A pair made of the nitrogen self-interstitial and substitutional scandium on the gallium site (N_{i}–Sc_{Ga}) in alpha-GaN (charge +1, spin 1, about Cs symmetry, nucleus: N with 1 N at 1.26 Å, 2 Ga at 1.98 Å and 1 Sc at 2.59 Å, part of the defect, 1.26 Å from the atom with the most spin) was studied in DD-PBE0 on HSE06 geometries, where its ¹⁴N isotropic hyperfine coupling constant equals 9.68 MHz, its nitrogen-14 anisotropic hyperfine parameter (A∥ − a)/2 equals 9.91 MHz, its C_Q(¹⁴N) equals 0.61 MHz and its Voronoi atomic spin population ρ equals 0.720 electrons.